First-principles data

RbTlMnSe₂ [No. 12]; r²SCAN+rVV10; VB1–VB2 splitting in the spin channel of the VBM: 0.01 eV
C₁₈H₃₂CuN₂O₈P₂ [No. 2]; r²SCAN+rVV10; VB1–VB2 splitting in the spin channel of the VBM: 0.72 eV; depth of the opposite-spin valence-band top below the VBM: 0.16 eV